Calculated properties

When CsK2NpO5 (Immm) is calculated with r²SCAN shifted to the HSE06 gap, the index of refraction for a-polarized light (589 nm) is 1.91, the refractive index for 589 nm light polarised parallel to the b-axis is 1.91 and the n (E ∥ c, λ = 589 nm) is 1.92. When Sc5Al (Cmmm) is calculated with r2SCAN, the V/N is 23 A^3/atom. We ran r²SCAN+U+rVV10 on VCl3 (P-1) and found that its C45 is -0.2 GPa, its C46 is 1.4 GPa and its C56 is -0.3 GPa. We ran r²SCAN+rVV10 on Rb2AuO2 (I4/mmm) and found that its effective mass of conduction electrons within the a–b plane is 9.0 m_e. We ran r²SCAN+U on GaCrGeO6 (P42nm) and found that its net magnetization is 0.1 μB per atom. We ran HSE06 on SrMg3Cl8 (R-3m) and found that its computed band gap Eg is 6.5 eV. When Cm5Ru2O12 (C2/m) is calculated with r2SCAN, the average Bader volume of Cm is 17.3 Å³, the mean Ru Bader volume is 10.3 Å³ and the mean O Bader volume is 13.4 Å³. When La4MnGa12 (Im-3m) is calculated with r2SCAN, the Vzz at the La nucleus is 5.24 ×10²¹ V/m², the asymmetry parameter of the electric field gradient at La is 0.04, the abs(CQ) for La is 26.1 MHz and the La NQR frequency ν_NQR (highest line) is 5.60 MHz. When Rb2AgAmBr6 (C2/m) is calculated with r²SCAN+rVV10, the electron DOS mass mde is 3.4 m_e, the effective density of states for electrons at T = 300 K is 1.6e+20 cm^-3, the CB1–CB2 separation within the CBM spin channel is 2.89 eV, the energy of the opposite-spin conduction band minimum above the CBM is 2.70 eV, the hole mass is 1.0 m_e and the mdh* is 1.8 m_e. When CsKPbO3 (Cmcm) is calculated with r2SCAN, the number of 5p electrons per cesium atom in filled states is 5.9, the cesium 5p band centre (filled states only, valence band top at zero) is -7.38 eV, the number of 3p electrons per potassium atom in filled states is 6.0, the potassium 3p band centre (filled states only, valence band top at zero) is -11.67 eV, the number of 6s electrons per lead atom in filled states is 1.0 and the lead 6s band centre (filled states only, valence band top at zero) is -6.24 eV. When Ba3Sn4Ge2 (C2/m) is calculated with r2SCAN, the mean Ba Bader volume is 29.8 Å³, the mean Sn Bader volume is 36.8 Å³ and the mean Ge Bader volume is 31.3 Å³. When Cs2ZnBiH (P21/m) is calculated with r²SCAN+rVV10, the distance between the nearest zinc and hydrogen atoms is 1.68 Å, the distance between the nearest zinc and bismuth atoms is 2.69 Å and the distance between the nearest cesium and hydrogen atoms is 3.21 Å.